Calculated properties

Calculations on Ca₅Al₂Bi₆ [Pbam, orthorhombic] with r²SCAN+rVV10 yield a calculated electronic band gap of 0.00 eV. Calculations on Y4Zr3O12 [P-1] with GW (G0W0@r²SCAN) yield a calculated electronic band gap of 6.39 eV. Calculations on BiCoRuO6 [P312] with HSE yield a calculated electronic band gap of 0.00 eV. With HSE, we obtain for C₅H₈N₂ [P2₁/c, monoclinic] a calculated electronic band gap of 5.68 eV. Calculations on ilmenite-type ZnGeO3 [R-3] with GW (G0W0@r²SCAN) yield a calculated electronic band gap of 4.97 eV. With r²SCAN, we obtain for RuPdGa₂ [Fm3̄m, cubic] a calculated electronic band gap of 0.00 eV. With HSE, we obtain for Ba2InRuO6 [P-3m1] a calculated electronic band gap of 2.56 eV. With HSE, we obtain for Hf₅CN₄ [R3̄m, rhombohedral] a calculated electronic band gap of 0.00 eV.